Within DFT (r2SCAN), S-site As in AlCuSSe (Cc) (1 out of 10) is found to have a ΔE_sub of 2.16 eV.

S-site Bi in 2H beta-CCuNS (1 out of 8) was studied in r2SCAN+D3(BJ)-ATM, where its ΔE_sub equals 2.49 eV.

Within DFT (r2SCAN), Te-site P (site 2 of 2) in Ga2InSe2Te (P3m1) (1 out of 8) (remark: doubtful: it includes the strain energy of another functional's geometry) is found to have a ΔE_sub of 1.05 eV.

Within hybrid DFT (HSE06), Pt substituting for Ag in Au2AgSn (P4/mmm) (1 in 8) is found to have a ΔE_sub of -0.32 eV.